First-principles data

Calculations on conduction electrons in ordered Mg0.25Hg0.75Te (P-43m) with HSE06 + spin-orbit coupling yield a S at carrier concentration 1e+18 cm⁻³ and T = 900 K of -233 μV K⁻¹ and a S at carrier concentration 1e+19 cm⁻³ and T = 900 K of -128 μV K⁻¹.
Calculations on holes in Sn2CaS3 (I4/mmm) with HSE06 + spin-orbit coupling yield a S at carrier concentration 1e+18 cm⁻³ and T = 900 K of 122 μV K⁻¹, a S at carrier concentration 1e+19 cm⁻³ and T = 900 K of 282 μV K⁻¹ and a S at carrier concentration 1e+20 cm⁻³ and T = 900 K of 164 μV K⁻¹.
Calculations on conduction electrons in BeMgS2 (I-42d) with HSE06 + spin-orbit coupling yield a S at carrier concentration 1e+18 cm⁻³ and T = 900 K of -525 μV K⁻¹, a S at carrier concentration 1e+19 cm⁻³ and T = 900 K of -329 μV K⁻¹ and a S at carrier concentration 1e+20 cm⁻³ and T = 900 K of -154 μV K⁻¹.
With r2SCAN + spin-orbit coupling, we obtain for holes in ThB6 (Pm-3m) (remark: The undoped crystal's own electrons and holes change the coefficient by 10 μV/K or more up to 10²¹ per cm³ at 300 K, up to 10²¹ at 600 K and up to 10²¹ at 900 K, and the second set's often at heavier doping and lower temperature too. Those values, of which some even have their sign reversed, hang on the overlap, and on giving electrons and holes the same relaxation time. r2SCAN can close a real gap) a S at carrier concentration 1e+18 cm⁻³ and T = 900 K of -3 μV K⁻¹, a S at carrier concentration 1e+19 cm⁻³ and T = 900 K of -3 μV K⁻¹, a S at carrier concentration 1e+20 cm⁻³ and T = 900 K of -3 μV K⁻¹ and a S at carrier concentration 1e+21 cm⁻³ and T = 900 K of -4 μV K⁻¹.
Calculations on electrons in BiNbO4 (Cmc21) with HSE06 + spin-orbit coupling yield a S at carrier concentration 1e+18 cm⁻³ and T = 900 K of -645 μV K⁻¹, a S at carrier concentration 1e+19 cm⁻³ and T = 900 K of -447 μV K⁻¹, a S at carrier concentration 1e+20 cm⁻³ and T = 900 K of -256 μV K⁻¹ and a S at carrier concentration 1e+21 cm⁻³ and T = 900 K of -113 μV K⁻¹.
With HSE06 + spin-orbit coupling, we obtain for holes in C16H14CdN6S4 (P-1) (remark: The holes are so heavy that they may hop rather than move in bands, which the calculation assumes) a S at carrier concentration 1e+18 cm⁻³ and T = 900 K of 808 μV K⁻¹, a S at carrier concentration 1e+19 cm⁻³ and T = 900 K of 610 μV K⁻¹, a S at carrier concentration 1e+20 cm⁻³ and T = 900 K of 411 μV K⁻¹ and a S at carrier concentration 1e+21 cm⁻³ and T = 900 K of 212 μV K⁻¹.
Calculations on holes in Sr6YRhB6O18 (R-3) with HSE06 + spin-orbit coupling (remark: The holes are so heavy that they may hop rather than move in bands, which the calculation assumes) yield a S at carrier concentration 1e+18 cm⁻³ and T = 900 K of 774 μV K⁻¹, a S at carrier concentration 1e+19 cm⁻³ and T = 900 K of 576 μV K⁻¹, a S at carrier concentration 1e+20 cm⁻³ and T = 900 K of 377 μV K⁻¹ and a S at carrier concentration 1e+21 cm⁻³ and T = 900 K of 172 μV K⁻¹.
With r2SCAN + spin-orbit coupling, we obtain for holes in In3BF6 (Cmcm) a S at carrier concentration 1e+18 cm⁻³ and T = 900 K of 691 μV K⁻¹, a S at carrier concentration 1e+19 cm⁻³ and T = 900 K of 493 μV K⁻¹, a S at carrier concentration 1e+20 cm⁻³ and T = 900 K of 296 μV K⁻¹ and a S at carrier concentration 1e+21 cm⁻³ and T = 900 K of 116 μV K⁻¹.
Calculations on holes in In2BaSe2S2 (Cccm) with r2SCAN + spin-orbit coupling yield a S at carrier concentration 1e+18 cm⁻³ and T = 900 K of 697 μV K⁻¹, a S at carrier concentration 1e+19 cm⁻³ and T = 900 K of 500 μV K⁻¹, a S at carrier concentration 1e+20 cm⁻³ and T = 900 K of 306 μV K⁻¹ and a S at carrier concentration 1e+21 cm⁻³ and T = 900 K of 134 μV K⁻¹.
Calculations on conduction electrons in GaZn2PN4 (I-4) with r2SCAN + spin-orbit coupling yield a S at carrier concentration 1e+18 cm⁻³ and T = 900 K of -483 μV K⁻¹, a S at carrier concentration 1e+19 cm⁻³ and T = 900 K of -288 μV K⁻¹ and a S at carrier concentration 1e+20 cm⁻³ and T = 900 K of -118 μV K⁻¹.
Calculations on electrons in Na2Zn2Si2O7 (Ama2) with r2SCAN + spin-orbit coupling yield a S at carrier concentration 1e+18 cm⁻³ and T = 900 K of -536 μV K⁻¹, a S at carrier concentration 1e+19 cm⁻³ and T = 900 K of -340 μV K⁻¹ and a S at carrier concentration 1e+20 cm⁻³ and T = 900 K of -158 μV K⁻¹.
Calculations on holes in W2GaLiO8 (P2/c) with r2SCAN + spin-orbit coupling (remark: The holes are so heavy that they may hop rather than move in bands, which the calculation assumes) yield a S at carrier concentration 1e+18 cm⁻³ and T = 900 K of 870 μV K⁻¹, a S at carrier concentration 1e+19 cm⁻³ and T = 900 K of 672 μV K⁻¹, a S at carrier concentration 1e+20 cm⁻³ and T = 900 K of 474 μV K⁻¹ and a S at carrier concentration 1e+21 cm⁻³ and T = 900 K of 274 μV K⁻¹.